DFT results

Formula; Case; Functional; Remark; Result
amorphous indium zinc oxide with an atomic In:Zn ratio of 2:1; "O atom (bonded to 4 In; 2.68 Å from the defect) at an O vacancy holding one H (charge +1; as H on metal; the missing O was bonded to 3 In; nearest metals In at 2.0 Å, In at 2.1 Å, In at 2.8 Å, In at 3.3 Å and In at 3.7 Å)"; r2SCAN; "such values missed their lab check; a learned potential made the glass"; "¹⁷O quadrupole coupling C_Q (eQV_zz/h) 1.78 MHz; ηQ 0.82"
amorphous oxide with a metal composition of In:Ga:Zn = 2:1:2; "O atom (bonded to 2 In and 2 Zn; 3.76 Å from the defect) at an O vacancy holding one H (charge -1; as H on metal; the missing O was bonded to 1 In, 1 Ga and 2 Zn; nearest metals Ga at 1.5 Å, In at 1.9 Å, Zn at 2.2 Å, In at 3.0 Å and In at 3.6 Å)"; r2SCAN; "such values missed their lab check; a learned potential made the glass; metals trap two of the electrons, and in HSE06 such forms are almost never as stable as charge +1"; "¹⁷O quadrupole coupling C_Q (eQV_zz/h) -1.92 MHz; ηQ 0.25"
a-In2O3; O atom (bonded to 3 In at 2.08 to 2.20 Å), quenched, defect-free, sample ID 3; r2SCAN with semicore states; "such values missed their lab check; a learned potential made the glass"; ¹⁷O quadrupole coupling C_Q (eQV_zz/h) 5.63 MHz
amorphous Ga-Zn oxide (Ga:Zn = 2:1); "O atom (bonded to 2 Ga and 1 Zn; 2.56 Å from the defect) at an O vacancy (charge +2; the missing O was bonded to 3 Ga; nearest metals Ga at 2.4 Å, Ga at 2.5 Å, Ga at 2.6 Å, Ga at 2.8 Å and Zn at 3.0 Å)"; HSE06 on r2SCAN geometries; "such values missed their lab check; a learned potential made the glass; includes a lasting rearrangement of the glass"; ¹⁷O quadrupole coupling C_Q (eQV_zz/h) 5.49 MHz
a-InGaZnO4 at a low density of 5.24 g/cm³; O atom (bonded to 1 In, 1 Ga and 1 Zn at 1.82 to 2.09 Å) (the higher in coupling of 2 such), quenched, defect-free, sample ID 5; r2SCAN with semicore states; "such values missed their lab check; a learned potential made the glass; the sign means little, as η is near 1"; ¹⁷O quadrupole coupling C_Q (eQV_zz/h) 5.48 MHz
amorphous oxide with a metal composition of In:Ga:Zn = 1:1:2; "O atom (bonded to 1 Ga and 2 Zn; 3.25 Å from the defect) at an O vacancy holding two H (charge +2; as one H on metal and a hydroxyl; the missing O was bonded to 2 In and 2 Zn; nearest metals Zn at 1.8 Å, In at 2.1 Å, In at 2.4 Å, Zn at 3.0 Å and Ga at 3.4 Å)"; r2SCAN; "such values missed their lab check; a learned potential made the glass"; "¹⁷O quadrupole coupling C_Q (eQV_zz/h) 3.36 MHz; ηQ 0.63"
amorphous indium zinc oxide with an atomic In:Zn ratio of 1:3; "O atom (bonded to 4 In; 3.81 Å from the defect) at an O vacancy (charge 0; the missing O was bonded to 2 In and 2 Zn; nearest metals Zn at 1.6 Å, Zn at 1.8 Å, In at 1.9 Å, In at 2.8 Å and Zn at 2.9 Å)"; HSE06 on r2SCAN geometries; "such values missed their lab check; a learned potential made the glass"; ¹⁷O quadrupole coupling C_Q (eQV_zz/h) 3.79 MHz
amorphous oxide with a metal composition of In:Ga:Zn = 5:1:3; "O atom (bonded to 2 In and 1 Ga; 2.47 Å from the defect) at an O vacancy (charge +2; the missing O was bonded to 4 In; nearest metals In at 2.1 Å, In at 2.4 Å, In at 2.5 Å, In at 2.6 Å and Zn at 3.7 Å)"; HSE06 on r2SCAN geometries; "such values missed their lab check; a learned potential made the glass"; ¹⁷O quadrupole coupling C_Q (eQV_zz/h) 6.84 MHz
amorphous indium gallium oxide with an atomic In:Ga ratio of 1:1; "O atom (bonded to 1 In and 2 Ga; 3.48 Å from the defect) at an O vacancy (charge 0; the missing O was bonded to 1 In and 2 Ga; nearest metals Ga at 1.7 Å, Ga at 1.7 Å, In at 2.5 Å, In at 2.9 Å and Ga at 3.2 Å)"; LAK on r2SCAN geometries; "such values missed their lab check; a learned potential made the glass"; ¹⁷O quadrupole coupling C_Q (eQV_zz/h) 3.71 MHz
amorphous indium gallium oxide with an atomic In:Ga ratio of 1:2; "O atom (bonded to 3 Ga; to 1 In and 3 Ga without the defect; 2.65 Å from the defect) at an O vacancy (charge 0; the missing O was bonded to 1 In and 3 Ga; nearest metals In at 1.8 Å, Ga at 1.9 Å, Ga at 2.3 Å, Ga at 2.3 Å and Ga at 3.2 Å)"; LAK on r2SCAN geometries; "such values missed their lab check; a learned potential made the glass"; ¹⁷O quadrupole coupling C_Q (eQV_zz/h) 4.14 MHz
amorphous Ga-Zn oxide (Ga:Zn = 1:2); "O atom (bonded to 3 Ga; 3.83 Å from the defect) at interstitial H (charge -1; as a hydroxyl; nearest metals Zn at 2.4 Å, Ga at 2.4 Å, Zn at 2.4 Å, Zn at 2.7 Å and Zn at 2.7 Å)"; HSE06 on r2SCAN geometries; "such values missed their lab check; a learned potential made the glass; metals trap two of the electrons, and in HSE06 such forms are almost never as stable as charge +1"; ¹⁷O quadrupole coupling C_Q (eQV_zz/h) 6.28 MHz
amorphous oxide with a metal composition of In:Ga:Zn = 4:2:3; "O atom (neighbours Zn at 1.94 Å (which has 4 O), Ga at 2.06 Å (5 O), Zn at 2.12 Å (5 O), In at 2.30 Å (5 O); 3.25 Å from the defect) at an O vacancy (charge 0; the missing O was bonded to 3 In and 1 Zn; nearest metals In at 1.8 Å, Zn at 1.8 Å, In at 2.5 Å, In at 3.1 Å and Zn at 3.6 Å)"; LAK on r2SCAN geometries; "such values missed their lab check; a learned potential made the glass"; "¹⁷O quadrupole coupling C_Q (eQV_zz/h) -2.13 MHz; ηQ 0.42"
amorphous oxide with a metal composition of In:Ga:Zn = 2:2:1; "O atom (bonded to 3 In and 1 Zn; 3.57 Å from the defect) at interstitial H (charge -1; as H on metal; nearest metals Ga at 1.6 Å, In at 1.9 Å, Ga at 2.7 Å, Zn at 3.1 Å and Ga at 3.2 Å)"; LAK on r2SCAN geometries; "such values missed their lab check; a learned potential made the glass; usually not the lowest form at this charge; the sign means little, as η is near 1"; ¹⁷O quadrupole coupling C_Q (eQV_zz/h) 2.56 MHz
amorphous In-Ga-Zn oxide (In:Ga:Zn = 4:1:1); "O atom (bonded to 1 In and 2 Ga; 3.38 Å from the defect) at interstitial H (charge -1; as a hydroxyl; nearest metals In at 2.4 Å, In at 2.4 Å, In at 2.5 Å, In at 2.9 Å and Ga at 3.0 Å)"; r2SCAN; "such values missed their lab check; a learned potential made the glass; metals trap two of the electrons, and in HSE06 such forms are almost never as stable as charge +1; includes a lasting rearrangement of the glass"; "¹⁷O quadrupole coupling C_Q (eQV_zz/h) 5.17 MHz; ηQ 0.41"
amorphous oxide with a metal composition of In:Ga:Zn = 3:1:2; "O atom (bonded to 4 In; 2.38 Å from the defect) at an O vacancy holding one H (charge +1; as H on metal; the missing O was bonded to 3 In and 1 Zn; nearest metals Zn at 1.7 Å, In at 2.2 Å, In at 2.5 Å, In at 2.6 Å and In at 3.4 Å)"; r2SCAN; "such values missed their lab check; a learned potential made the glass; includes a lasting rearrangement of the glass"; "¹⁷O quadrupole coupling C_Q (eQV_zz/h) 0.97 MHz; ηQ 0.81"
amorphous oxide with a metal composition of In:Ga:Zn = 2:1:1; O atom (bonded to 2 In and 1 Ga at 1.85 to 2.13 Å), quenched, defect-free, sample ID 2; HSE06 on r2SCAN geometries; "such values missed their lab check; a learned potential made the glass"; ¹⁷O quadrupole coupling C_Q (eQV_zz/h) 3.74 MHz
amorphous oxide with a metal composition of In:Ga:Zn = 1:2:1; "O atom (bonded to 1 In and 2 Ga; 3.52 Å from the defect) at an O vacancy holding one H (charge +1; as H on metal; the missing O was bonded to 1 In and 2 Ga; nearest metals Ga at 1.9 Å, In at 2.0 Å, Ga at 2.9 Å, In at 3.1 Å and Zn at 3.3 Å)"; r2SCAN; "such values missed their lab check; a learned potential made the glass; includes a lasting rearrangement of the glass"; "¹⁷O quadrupole coupling C_Q (eQV_zz/h) 3.51 MHz; ηQ 0.39"
amorphous In-Ga oxide (In:Ga = 2:1); "O atom (bonded to 4 In; 3.34 Å from the defect) at an O vacancy holding one H (charge +1; as H on metal; the missing O was bonded to 2 In and 1 Ga; nearest metals In at 1.9 Å, In at 2.1 Å, Ga at 2.6 Å, Ga at 3.1 Å and Ga at 3.3 Å)"; r2SCAN; "such values missed their lab check; a learned potential made the glass"; "¹⁷O quadrupole coupling C_Q (eQV_zz/h) -2.16 MHz; ηQ 0.18"
amorphous oxide with a metal composition of In:Ga:Zn = 1:3:2; O atom (bonded to 1 In, 1 Ga and 1 Zn at 1.85 to 2.11 Å), quenched, defect-free, sample ID 2; r2SCAN; "such values missed their lab check; a learned potential made the glass"; "¹⁷O quadrupole coupling C_Q (eQV_zz/h) 4.90 MHz; ηQ 0.62"
amorphous indium gallium oxide with an atomic In:Ga ratio of 3:1; "O atom (bonded to 2 In and 1 Ga; 3.10 Å from the defect) at an O vacancy holding two H (charge 0; as two H on metals; the missing O was bonded to 1 In and 2 Ga; nearest metals Ga at 1.8 Å, In at 2.2 Å, Ga at 2.5 Å, Ga at 2.9 Å and Ga at 3.5 Å)"; LAK on r2SCAN geometries; "such values missed their lab check; a learned potential made the glass"; ¹⁷O quadrupole coupling C_Q (eQV_zz/h) -4.98 MHz
amorphous oxide with a metal composition of In:Ga:Zn = 1:3:6; O atom (bonded to 1 Ga and 2 Zn at 1.83 to 1.98 Å), quenched, defect-free, sample ID 4; LAK on r2SCAN geometries; "such values missed their lab check; a learned potential made the glass"; ¹⁷O quadrupole coupling C_Q (eQV_zz/h) 5.36 MHz
amorphous oxide with a metal composition of In:Ga:Zn = 10:1:1; "O atom (bonded to 3 In; 3.46 Å from the defect) at an O vacancy (charge 0; the missing O was bonded to 4 In; nearest metals In at 1.9 Å, In at 2.1 Å, In at 2.3 Å, In at 2.3 Å and In at 3.4 Å)"; LAK on r2SCAN geometries; "such values missed their lab check; a learned potential made the glass"; ¹⁷O quadrupole coupling C_Q (eQV_zz/h) 4.10 MHz
amorphous oxide with a metal composition of In:Ga:Zn = 3:1:1; "O atom (bonded to 3 In; 3.69 Å from the defect) at an O vacancy (charge +2; the missing O was bonded to 4 In; nearest metals In at 2.4 Å, Ga at 2.4 Å, In at 2.6 Å, In at 2.7 Å and In at 2.7 Å)"; r2SCAN; "such values missed their lab check; a learned potential made the glass; the structure isn't a minimum in HSE06"; "¹⁷O quadrupole coupling C_Q (eQV_zz/h) 5.65 MHz; ηQ 0.74"
a-Ga2O3; "O atom (neighbours Ga at 1.80 Å (which has 4 O), Ga at 1.87 Å (4 O), Ga at 1.93 Å (4 O); 2.11 Å from the defect) at an O vacancy holding one H (charge -1; as H on metal; the missing O was bonded to 3 Ga; nearest metals Ga at 1.6 Å, Ga at 1.9 Å, Ga at 2.4 Å, Ga at 3.2 Å and Ga at 3.5 Å)"; r2SCAN; "such values missed their lab check; a learned potential made the glass; metals trap two of the electrons, and in HSE06 such forms are almost never as stable as charge +1"; "¹⁷O quadrupole coupling C_Q (eQV_zz/h) 4.41 MHz; ηQ 0.28"